formula, symmetry, system, method, remark, surface formation energy [J m-2]
Y2Cr2CSi2, C2/m, "(100) surface, 8.5 Å film", DFT (PBEsol), -, 2.63
YNi2CuGa4, R-3m, "(10-10) surface, 4.7 Å film", r2SCAN meta-GGA, "doubtful: the cells may differ in a second way, such as a distortion that only some of them made, so their differences needn't come from the stated change", 1.20
α2-trititanium aluminide(10-10) slab, -, 4.9 Å thick, r2SCAN meta-GGA, -, 2.17
Pb3SnSe4(100) slab, I4/mmm, 15.2 Å thick, HSE06 hybrid DFT, doubtful: it includes the strain energy of another functional's geometry, 0.18